Calculated properties

With HSE12s, we obtain for a V_Ag^0 center (site 1 of 3) in Ba2Ag4Zn3Ga (space group #115) (30 atoms/cell) an electronic DOS in a window of about ±0.4 eV centered on the Fermi energy of 0.482 states/eV per atom.
Calculations on the (010) surface of HgZnSe2 (space group Cm) (8.3 Å film) with HISS (remark: doubtful: it includes the strain energy of another functional's geometry) yield a surface energy σ of 0.3 J/m2.
With SevenNet-l3i5 (machine-learned potential), we obtain for the (010) face of GaNbO4 (gallium niobate) (space group #13) (11.1-Å-thick slab) a surface energy σ of 0.9 J/m2.
Calculations on a Sb_Cd center (site 2 of 2) in ordered Cd0.75Hg0.25Te (space group #121) (site fraction 1/15) with HSE06 (remark: doubtful) yield a ΔE_sub of 2.8 eV.